First-principles data

r2SCAN gives Sn-site Mn (MnSn) in ilmenite-type zinc metastannate (1 in 8) an a of 5.259 Å, a c-axis lattice parameter of 14.03 Å, an average distance from the dopant site to its 6 nearest neighbors of 1.925 Å and a change in cell volume per atom of -1.726 %. r2SCAN predicts that Ir substituting for Rh (next to 12 Rh) in Rh7Co in Fm-3m (1 in 28) (remark: not the ground state) has an a of 7.564 Å, an average distance from the dopant site to its 12 nearest neighbors of 2.672 Å and a change in cell volume per atom of 0.115 %. r2SCAN gives monoclinic Au3Cu in No. 12 an a of 5.670 Å, a length of lattice vector b of 5.659 Å and a c-axis lattice parameter of 8.545 Å. r2SCAN+rVV10 predicts that N-site O (ON) (site 1 of 5) in trigonal Ga3Al3N5Sb in No. 156 (20% O) has an a of 3.168 Å, a c-axis lattice parameter of 17.84 Å, an average distance from the dopant site to its 4 nearest neighbors of 2.004 Å and a change in cell volume per atom of -3.886 %. r2SCAN gives fluorite-type platinum dialuminide an a of 5.904 Å, a density of 8.037 g/cm³, an average nearest-neighbor distance of 2.557 Å and a min. internuclear distance of 2.557 Å. Measurements on it find a = 5.922 Å (cubic) and a density of 7.963 g/cm³ (X-ray). r2SCAN gives tetragonal LaIr4B4 in No. 86 an a of 7.718 Å and a c-axis lattice parameter of 3.959 Å. Experimentally, it has a = 7.672, c = 3.974 Å (NdCo4B4 type, X-ray diffraction). r2SCAN gives Fe substituting for Cr in Cr3C2 in R-3c (1 in 24) (remark: doubtful) an a of 4.937 Å, a c-axis lattice parameter of 13.82 Å, an average distance from the dopant site to its 4 nearest neighbors of 1.986 Å and a change in cell volume per atom of 4.490 %. r2SCAN gives tetragonal LaNi4Si2 in No. 140 an a of 7.309 Å, a c-axis lattice parameter of 7.294 Å, a density of 7.328 g/cm³, an average nearest-neighbor distance of 2.437 Å and a min. internuclear distance of 2.329 Å. r2SCAN gives orthorhombic Pt5NiGe4 in No. 38 an a of 7.436 Å, a length of lattice vector b of 3.482 Å, a c-axis lattice parameter of 12.12 Å, a density of 14.02 g/cm³, an average nearest-neighbor distance of 2.507 Å and a min. internuclear distance of 2.473 Å. r2SCAN gives monoclinic CaCuF5 in No. 15 (remark: not the ground state) an a of 8.903 Å, a length of lattice vector b of 6.404 Å, a c-axis lattice parameter of 7.473 Å and a β (conventional cell) of 114.9 degrees. r2SCAN predicts that tetragonal YAlSi in No. 109 has an a of 4.108 Å and a c-axis lattice parameter of 14.43 Å. r2SCAN gives NiCu4 in I4/m an a of 5.603 Å, a c-axis lattice parameter of 3.563 Å, a density of 9.290 g/cm³, an average nearest-neighbor distance of 2.499 Å and a min. internuclear distance of 2.498 Å. PBEsol predicts that Mn substituting for Ru in Ru2Ir3Zn in P4/mmm (5.56% Mn) has an a of 2.698 Å, a c-axis lattice parameter of 11.26 Å, an average distance from the dopant site to its 12 nearest neighbors of 2.661 Å and a change in cell volume per atom of -0.266 %. r2SCAN predicts that As-site Sn (SnAs) in tetragonal La2Pd2PAsO2 in No. 99 (1 in 4) has an a of 4.193 Å, a c-axis lattice parameter of 8.496 Å, an average distance from the dopant site to its 4 nearest neighbors of 2.681 Å and a change in cell volume per atom of 1.799 %. HSE06 gives Bi-site Sb (SbBi) (site 2 of 2) in rhombohedral SrBi2ZrO6 in No. 146 (1 in 8) an a of 6.071 Å, a c-axis lattice parameter of 15.63 Å and a change in cell volume per atom of 2.633 %. PBEsol predicts that SmAuBi2 in P4/nmm has an a of 4.646 Å, a c-axis lattice parameter of 9.661 Å, a density of 12.19 g/cm³, an average nearest-neighbor distance of 3.107 Å and a min. internuclear distance of 2.958 Å.